When ScPtZn2 [Pmmn, no. 59] is calculated with r²SCAN, the elastic modulus c11 is 203 GPa, the elastic modulus c12 is 100 GPa, the elastic modulus c13 is 64.9 GPa, the elastic modulus c22 is 184 GPa, the elastic modulus c23 is 110 GPa and the elastic modulus c33 is 167 GPa.
When BaRhCu2 [R3m, no. 160] is calculated with r²SCAN, the elastic modulus c11 is 154 GPa, the elastic modulus c12 is 62.0 GPa, the elastic modulus c13 is 22.0 GPa, the elastic modulus c33 is 112 GPa, the elastic modulus c44 is 7.4 GPa and the elastic modulus c14 is 2.0 GPa.
When CaMgPdGe2 [I-4m2] is calculated with r²SCAN, the avg. Bader vol. (Ca) is 14.2 Å^3, the avg. Bader vol. (Mg) is 6.0 Å^3, the avg. Bader vol. (Pd) is 24.7 Å^3 and the avg. Bader vol. (Ge) is 26.4 Å^3.
When ordered BaZn2Ge1.5Si0.5 [P-4m2, no. 115] is calculated with r²SCAN, the mean atoms-in-molecules (AIM) charge on Ba is 1.23 e, the mean atoms-in-molecules (AIM) charge on Zn is 0.09 e, the mean atoms-in-molecules (AIM) charge on Ge is -0.76 e and the mean atoms-in-molecules (AIM) charge on Si is -0.53 e.
When La4MnSe7 [Cm, no. 8] is calculated with r2SCAN+rVV10, the conduction-band effective mass along b is 0.41 m₀, the electron effective mass along a is 0.71 m₀ and the conduction-band effective mass normal to the (001) plane is 1.8 m₀.
When La2RhCuZn4 [Amm2, no. 38] is calculated with r²SCAN, the elastic modulus c11 is 95.6 GPa, the elastic modulus c12 is 86.3 GPa, the elastic modulus c13 is 43.5 GPa, the elastic modulus c22 is 121 GPa, the elastic modulus c23 is 58.4 GPa and the elastic modulus c33 is 107 GPa.
We ran r²SCAN on Na2MgAlF7 [Imma, no. 74] and found that its electron density-of-states effective mass is 0.58 m₀, its effective density of states at the conduction band edge at room temperature is 1.1e+19 cm⁻³, its ΔE to next CB is 3.57 eV, its hole mass is 8.8 m₀, its valence-band density-of-states effective mass is 12 m₀ and its effective density of states at the valence band edge at room temperature is 1.1e+21 cm⁻³.
When Cu2ZnSiSeS3 [Cm] is calculated with r²SCAN, the bulk modulus divided by modulus of rigidity is 2.29, the longitudinal sound velocity v_L is 5.48 km s⁻¹, the shear sound velocity is 2.88 km s⁻¹, the mean sound velocity v_m is 3.22 km s⁻¹, the Debye temperature (Θ_D) is 361 K and the κ_ph,min is 0.89 W/m·K.
We ran r²SCAN on Pt3CuGa [C2/c, no. 15] (remark: metallic, and in good metals electrons carry most of the heat) and found that its bulk modulus divided by modulus of rigidity is 4.74, its longitudinal sound velocity v_L is 4.07 km s⁻¹, its shear sound velocity is 1.65 km s⁻¹, its mean sound velocity v_m is 1.87 km s⁻¹, its Debye temperature (Θ_D) is 230 K and its κ_ph,min is 0.70 W/m·K.
When Ag5CuSe4 [Immm, no. 71] is calculated with HSE, the theoretical band gap is 0.0 eV.
We ran r2SCAN+rVV10 on Ag2VSe4 [P-42m, no. 111] and found that its main component V_zz of the EFG tensor at Ag is -5.26 ×10²¹ V/m², its electric field gradient asymmetry η at the silver nucleus is 0.14, its main component V_zz of the EFG tensor at V is -3.65 ×10²¹ V/m², its electric field gradient asymmetry η at the vanadium nucleus is 0.00, its unsigned quadrupole coupling constant (QCC) of V is 4.59 MHz and its highest V NQR frequency is 0.984 MHz.
We ran r²SCAN on Rh2TiSn [I4/mmm, no. 139] and found that its d_NN(Rh–Sn) is 2.75 angstrom and its d_NN(Rh–Ti) is 2.75 angstrom.